According to PW6B95-D3(BJ)//ωB97X-D3(BJ), gaseous Mo(CH2SiH2CH2SiH2N(CH3)2)(N(CH3)2)3 has a singlet–triplet gap (E_T − E_S) of 13.2 kJ/mol.
At the r2SCAN-D4//ωB97X-D3(BJ) level, gaseous RhCl3 (remark: a ground state's spin is unsure) shows a singlet–triplet gap (E_T − E_S) of -22.6 kJ/mol and an energy of the quintet relative to the singlet of -10.9 kJ/mol.
At the PW6B95-D3(BJ)//ωB97X-D3(BJ) level, gaseous CoHI(CO)2(NO) (remark: spin-contaminated) shows a singlet–triplet gap (E_T − E_S) of 43.7 kJ/mol.
At the r2SCAN-D4//ωB97X-D3(BJ) level, gaseous IrH(SiH3)Cl3 (remark: a ground state's spin is unsure; a species has a lower, rearranged form; strong spin-orbit coupling is left out) shows a singlet–triplet gap (E_T − E_S) of -24.1 kJ/mol.
According to PBE0-D3(BJ), gaseous Ni(dmap)2 (dmap: 1-dimethylamino-2-propoxo) (remark: a ground state's spin is unsure) has an energy of the triplet relative to the singlet of 7.5 kJ/mol.
According to PW6B95-D3(BJ)//ωB97X-D3(BJ), gaseous IrH(acac)(OH) (acac: acetylacetonate) has a singlet–triplet gap (E_T − E_S) of 28.3 kJ/mol.
At the ωB97M-V//ωB97X-D3(BJ) level, gaseous Mo(CH2CHCH2)Cp(CO) shows a singlet–triplet gap (E_T − E_S) of 10.3 kJ/mol.
According to PBE0-D3(BJ)//ωB97X-D3(BJ), gaseous Ni(SiHCl2)Cp (remark: a ground state's spin is unsure) has a singlet–triplet gap (E_T − E_S) of -2.3 kJ/mol.
At the ωB97M-V//PBE0-D3(BJ) level, gaseous ScBr (remark: spin-contaminated; a ground state's spin is unsure) shows an energy of the triplet relative to the singlet of 4.6 kJ/mol.
According to PBE0-D3(BJ)//ωB97X-D3(BJ), gaseous Ru(CO)3 has a singlet–triplet gap (E_T − E_S) of 30.8 kJ/mol.
At the ωB97M-V//ωB97X-D3(BJ) level, gaseous CoH(OH)(CO)2(NO) (remark: spin-contaminated) shows a singlet–triplet gap (E_T − E_S) of 26.4 kJ/mol.
At the ωB97M(2)//PBE0-D3(BJ) level, gaseous Ru(nacnac)2 (nacnac: N,N'-dimethyl-2,4-pentanediiminato) (remark: a ground state's spin is unsure) shows an energy of the triplet relative to the singlet of 48.2 kJ/mol.
At the r2SCAN-D4//ωB97X-D3(BJ) level, gaseous MoCpCl(CO)2 shows a singlet–triplet gap (E_T − E_S) of 6.7 kJ/mol.
At the r2SCAN-D4//ωB97X-D3(BJ) level, gaseous Rh(C2H5)Cl2 (remark: a ground state's spin is unsure) shows a singlet–triplet gap (E_T − E_S) of -4.9 kJ/mol.
According to r2SCAN-D4//ωB97X-D3(BJ), gaseous NiH(CH2CHCH2) has a singlet–triplet gap (E_T − E_S) of 45.0 kJ/mol.
At the PBE0-D3(BJ) level, gaseous Ni(acac)2 (acac: acetylacetonato) (remark: a ground state's spin is unsure) shows an energy of the triplet relative to the singlet of 0.8 kJ/mol.